Simulation summary

Ti2MoAl5 (P4/mmm), neutral Mo vacancy, 32-atom cell
functional: DFT-LDA
N(E) within ~0.4 eV of E_F: 0.693 states/eV per atom

intermetallic FeAuZn (P4/nmm, no. 129), Mo incorporated on the Fe sublattice, 1 of 8 replaced
functional: r2SCAN+rVV10
N(E) within ~0.4 eV of E_F: 0.523 states/eV per atom
near-E_F spin polarization: -26.99 %
maximum atom-resolved spin moment: 2.901 Bohr magnetons

intermetallic PtNi5Al6 (Pmmm, no. 47), neutral vacancy on the Ni sublattice (site 1 of 3), periodic cell with 24 atoms
functional: HSE12s
N(E) within ~0.4 eV of E_F: 0.288 states/eV per atom

ZrTi2N3 (zirconium titanium nitride) (P-3m1, no. 164), neutral vacancy on the N sublattice (site 2 of 4), periodic cell with 48 atoms
functional: HSE12
N(E) within ~0.4 eV of E_F: 0.291 states/eV per atom

Sn3Si5 (P3m1), neutral Sn vacancy (next to 1 Si and 3 Sn), 32-atom cell
functional: DFT (PBEsol)
N(E) within ~0.4 eV of E_F: 0.246 states/eV per atom

D022 Pd3In, As incorporated on the In sublattice, 1 of 8 replaced
functional: r2SCAN meta-GGA
N(E) within ~0.4 eV of E_F: 0.399 states/eV per atom

In5GaTe4Se2 (P3m1), neutral Te vacancy (site 4 of 4), 36-atom cell
functional: DFT-LDA
N(E) within ~0.4 eV of E_F: 0.373 states/eV per atom

MnFe2Si (Fm-3m)
functional: MS-PBEl
N(E) within ~0.4 eV of E_F: 0.719 states/eV per atom
near-E_F spin polarization: 98.28 %
maximum atom-resolved spin moment: 2.591 Bohr magnetons

Zr4Ti7VMo4 (I4/mmm), middle pair
functional: vdW-DF3-opt1
N(E) within ~0.4 eV of E_F: 1.412 states/eV per atom

intermetallic LaTa2Ru3 (P4/mmm, no. 123)
functional: DFT (PBEsol)
N(E) within ~0.4 eV of E_F: 0.612 states/eV per atom

ZrTi2NiSi4 (zirconium titanium nickel silicide) (Pm, no. 6), neutral vacancy on the Zr sublattice, periodic cell with 32 atoms
functional: DFT-LDA
N(E) within ~0.4 eV of E_F: 0.587 states/eV per atom

intermetallic La2Pd2Cu (Immm, no. 71)
functional: HSE06 hybrid DFT
N(E) within ~0.4 eV of E_F: 0.582 states/eV per atom

intermetallic ScNb2Al (P4/mmm, no. 123), Ti incorporated on the Sc sublattice, 1 of 8 replaced
functional: r2SCAN+D3(BJ)
N(E) within ~0.4 eV of E_F: 0.802 states/eV per atom

Pd4GeSi3 (Pm, no. 6), Ni incorporated on the Si sublattice (site 3 of 3), 1 of 12 replaced
functional: r2SCAN+rVV10
remark: doubtful: the average over energy may be far from the value at the Fermi level itself, and can even change the other way
N(E) within ~0.4 eV of E_F: 0.262 states/eV per atom

Sc3Ni7B2 (scandium nickel boride) (C2/m, no. 12), neutral N in an interstitial position, periodic cell with 36 atoms
functional: r2SCAN meta-GGA
N(E) within ~0.4 eV of E_F: 0.509 states/eV per atom

intermetallic CaPtAuAl2 (P4/nmm, no. 129)
functional: optB88-vdW
N(E) within ~0.4 eV of E_F: 0.502 states/eV per atom

intermetallic Hf2Ti2Al3 (Cmmm, no. 65)
functional: optB88-vdW
N(E) within ~0.4 eV of E_F: 0.619 states/eV per atom

intermetallic ZrAu2Ga (Fm-3m, no. 225), Cd incorporated on the Au sublattice, 1 of 16 replaced
functional: r2SCAN meta-GGA
N(E) within ~0.4 eV of E_F: 0.357 states/eV per atom

Ta4AlC3 MAX phase
functional: r2SCAN+D3(BJ)
N(E) within ~0.4 eV of E_F: 0.298 states/eV per atom

CoTe (cobalt telluride) (P4/nmm, no. 129)
functional: HSE12s
remark: doubtful: the cells may be in different spin or electronic states, so their differences needn't come from the stated change
N(E) within ~0.4 eV of E_F: 0.602 states/eV per atom

Rh4SiP (R-3m, no. 166), Sb incorporated on the P sublattice, 1 of 4 replaced
functional: HSE06 hybrid DFT
N(E) within ~0.4 eV of E_F: 0.368 states/eV per atom

Ta2CoSi2 (tantalum cobalt silicide) (Immm, no. 71)
functional: DFT (PBEsol)
remark: doubtful: it relaxed to a cell whose proportions differ from the given one's by over 8%
N(E) within ~0.4 eV of E_F: 0.568 states/eV per atom
G_VRH: 142.3 GPa
isotropic Young's modulus in the Voigt–Reuss–Hill (VRH) scheme: 356.0 GPa
polycrystalline Poisson's ratio ν (Hill average): 0.251
speed of sound (longitudinal, polycrystalline): 6.088 km s⁻¹
polycrystalline transverse sound velocity: 3.511 km s⁻¹

Sn2AsTe (P-3m1, no. 164), neutral vacancy on the Sn sublattice (next to 6 As), periodic cell with 36 atoms
functional: HSE06 hybrid DFT
N(E) within ~0.4 eV of E_F: 0.387 states/eV per atom

Ta6VRu (I4/mmm), Mo substituting for V, 1 in 4
functional: HISS
N(E) within ~0.4 eV of E_F: 0.684 states/eV per atom